Computed values

r2SCAN gives BiAgCa2S4 (space group Fmm2) (remark: signs depend on the cell's orientation) a d31 (SHG) of -124 pm/V, a d33 (SHG) of 25.0 pm/V and a d32 (SHG) of -12.0 pm/V.
r2SCAN gives Mg3Sr4F14 (space group P-62m) (remark: signs depend on the cell's orientation) a d11 (SHG) of -0.03 pm/V.
r2SCAN predicts that high-pressure orthorhombic iron tetraphosphide (remark: signs depend on the cell's orientation) has a d14 (SHG) of -48.7 pm/V.
r2SCAN predicts that ZrIn3F7 (space group P1) (remark: signs depend on the cell's orientation) has a d11 (SHG) of 8.36 pm/V, a d31 (SHG) of -3.88 pm/V, a d14 (SHG) of 3.41 pm/V, a d16 (SHG) of 2.33 pm/V, a d33 (SHG) of -1.98 pm/V and a d23 (SHG) of 1.29 pm/V.
r2SCAN predicts that AlAg2SbTe4 (space group I-4) (remark: signs depend on the cell's orientation) has a d14 (SHG) of -104 pm/V and a d31 (SHG) of 44.3 pm/V.
r2SCAN predicts that SrCaMgAsP (space group Cmc21) (remark: signs depend on the cell's orientation) has a d33 (SHG) of -9.67 pm/V, a d32 (SHG) of 7.73 pm/V and a d31 (SHG) of -4.96 pm/V.
r2SCAN gives BeCdSe2 (space group Pmn21) (remark: signs depend on the cell's orientation) a d32 (SHG) of 17.5 pm/V, a d31 (SHG) of -10.7 pm/V and a d33 (SHG) of 2.57 pm/V.
r2SCAN predicts that HfY2CaO6 (space group R3) (remark: signs depend on the cell's orientation) has a d11 (SHG) of 0.66 pm/V, a d31 (SHG) of 0.50 pm/V, a d33 (SHG) of -0.21 pm/V and a d22 (SHG) of 0.00 pm/V.
r2SCAN gives Ga2ZnSeS3 (space group P1) (remark: signs depend on the cell's orientation) a d33 (SHG) of -0.74 pm/V, a d16 (SHG) of -0.59 pm/V, a d22 (SHG) of -0.56 pm/V and a d12 (SHG) of 0.34 pm/V.
r2SCAN predicts that BaSeS2 (space group P-421m) (remark: signs depend on the cell's orientation) has a d14 (SHG) of -1.68 pm/V.
r2SCAN gives chalcopyrite-type LiPN2 (remark: signs depend on the cell's orientation) a d14 (SHG) of 3.09 pm/V.
r2SCAN predicts that zinc titanium nitride (space group P3m1) (remark: signs depend on the cell's orientation) has a d33 (SHG) of 33.9 pm/V, a d31 (SHG) of -21.5 pm/V and a d22 (SHG) of 20.5 pm/V.
r2SCAN predicts that RuFeTiSi (space group F-43m) (remark: signs depend on the cell's orientation) has a d14 (SHG) of 57.3 pm/V.
r2SCAN gives Ga2MgSiAs4 (space group I-42m) (remark: signs depend on the cell's orientation) a d14 (SHG) of -95.9 pm/V.
r2SCAN gives AlGaBaO4 (space group C2) (remark: signs depend on the cell's orientation) a d23 (SHG) of 1.13 pm/V, a d22 (SHG) of -0.53 pm/V, a d16 (SHG) of -0.45 pm/V and a d14 (SHG) of -0.36 pm/V.
r2SCAN gives tetragonal lithium amide (remark: signs depend on the cell's orientation) a d14 (SHG) of -0.35 pm/V and a d31 (SHG) of 0.15 pm/V.